Calculated properties

[r2SCAN] Pd4Zn2SnGe [P4/mmm, tetragonal]: cell parameter a = 4.331 Å, unit-cell edge length c = 6.516 Å
[r2SCAN] ZnTe (zinc telluride) [F-43m, cubic], sulfur-for-tellurium substitution, 1 of 16 replaced: cell parameter a = 6.067 Å, average nearest-neighbor distance at the 4-coordinate dopant site = 2.397 Å, ΔV/V (per-atom volumes) = -2.231 %